Computed values

Q: What does r²SCAN give for an oxygen vacancy close to the interface between amorphous Al$_{2}$O$_{3}$ and ($\bar{2}$01) β-Ga$_{2}$O$_{3}$ (1.9 Å from interface 2 in a-Al$_{2}$O$_{3}$, coordinated by 3 Al) (remark: one site in one model; one charge is only metastable; the same calculation in HSE06 missed its lab check)?
A: The Fermi-level position of the +1/0 charge-state crossover above the β-Ga$_{2}$O$_{3}$ VBM is 3.13 eV.